First-principles data

Compound & System & Functional & Remark & Highest occupied state relative to that of the ferroelectric Pca2_1 phase (anion alignment) [eV] & E_CBM − E_CBM(polar Pca21 phase), aligned at the anions [eV] \\
\hline
antipolar orthorhombic (Pbca) HfO2 with Ho on 6.25% of the cation sites and compensating vacancies on 1.56% of the O sites & stress-free, one quasi-random Hf30Ho2O63 cell & HSE06 on r2SCAN+rVV10 geometries & not checked against measurements; 4f levels left out & -0.12 & 0.44 \\
t-HfO₂ (P42/nmc) with 1.56% C on the anion sites and 1.56% compensating O vacancies (per O site) & stress-free, Hf32CO62 cell & HSE06 on r2SCAN+rVV10 geometries & not checked against measurements; the tetragonal cell is distorted, and is tetragonal only on average & -0.07 & 0.53 \\
monoclinic (P21/c) HfO2 with Si on 3.12% of the cation sites and Ti on 3.12% of the cation sites & stress-free, one quasi-random Hf30SiTiO64 cell & HSE06 on r2SCAN+rVV10 geometries & not checked against measurements & 0.08 & 0.12 \\